First-principles data

| formula | symmetry | theory | computed band gap [eV] |
|---|---|---|---|
| NaCeO(AsO4) | C2/c | HSE06 | 4.0 |
| ScHfTa2C4 | P2/m | r²SCAN | 0.0 |